Simulation summary

Within GGA-PBEsol, tetragonal NbIn$_2$ (space group No. 123) is found to have a bulk modulus of 103 GPa. Within SevenNet-l3i5 (machine-learned potential), orthorhombic Hf$_2$ZrNbN$_4$ (space group No. 47) is found to have a bulk modulus of 272 GPa. Within SevenNet-l3i5 (machine-learned potential), CaRhNiSi2 (space group I-4m2) is found to have a bulk modulus of 113 GPa. orthorhombic NaBiTi$_2$O$_6$ (space group No. 25) was studied in SevenNet-l3i5 (machine-learned potential), where its bulk modulus equals 61 GPa. Within r²SCAN, tetragonal YInOSe$_2$ (space group No. 129) is found to have a bulk modulus of 77 GPa. rhombohedral Mo$_2$TaVC$_4$ (space group No. 166) was studied in MACE-MPA-0 (machine-learned potential), where its bulk modulus equals 331 GPa. Within rVV10, tetragonal Hf$_4$Si$_2$AsPTe$_4$ (space group No. 121) is found to have a bulk modulus of 50 GPa. hexagonal ZrTiCSe (space group No. 187) was studied in GGA-PBEsol, where its bulk modulus equals 169 GPa. tetragonal Pt$_4$Pd$_3$Si (space group No. 139) was studied in SevenNet-0 (machine-learned potential), where its bulk modulus equals 194 GPa. Within PET-OMat-S (machine-learned potential), monoclinic CdHgZn$_2$Se$_4$ (space group No. 8) is found to have a bulk modulus of 48 GPa. orthorhombic ordered In$_{0.2}$Ga$_{0.8}$N (space group No. 44) was studied in GGA-PBEsol, where its bulk modulus equals 174 GPa. Within GGA-PBEsol, CsCl-type CsI is found to have a bulk modulus of 13 GPa. Measurements on it find a bulk modulus of 11.9 GPa (CsCl structure, from equation-of-state fit, high-pressure X-ray diffraction). tetragonal Ca$_6$Mg$_3$CdAl$_2$ (space group No. 107) was studied in GGA-PBEsol, where its bulk modulus equals 32 GPa. Within PET-OMAD-S (machine-learned potential), tetragonal AuGaSiSe$_4$ (space group No. 82) is found to have a bulk modulus of 39 GPa. Within GGA-PBEsol, tetragonal Mg$_2$ZnCdO$_4$ (space group No. 82) is found to have a bulk modulus of 121 GPa. Within MACE-MPA-0 (machine-learned potential), Rh3In4 (space group R-3m) is found to have a bulk modulus of 107 GPa.